Calculated properties

* 4H-SiC, C_Si–Mg_Si center, 4H polytype, charge +1, spin 3/2, on the hexagonal site of Si and the quasi-cubic site of Si, about Cs symmetry, nucleus: C with 3 Si at 1.86 Å and 1 Mg at 2.24 Å, 5.23 Å from the atom with the most spin: DD-PBE0 on HSE06 geometries isotropic ¹³C hyperfine coupling a 14.7 MHz, axial ¹³C hyperfine coupling b (A∥ = a + 2b) 11.9 MHz, net spin on the atom (in its Voronoi cell) 0.388 electrons
* diamond (C), Ga_C defect, charge +1, spin 1, about C3v symmetry, nucleus: C with 4 C at 1.53 to 1.54 Å, 2.35 Å from the atom with the most spin, mean of 6 alike: DD-PBE0 on HSE06 geometries (remark: probably depends on the cell's size) isotropic ¹³C hyperfine coupling a 5.94 MHz, axial ¹³C hyperfine coupling b (A∥ = a + 2b) 2.51 MHz, net spin on the atom (in its Voronoi cell) 0.035 electrons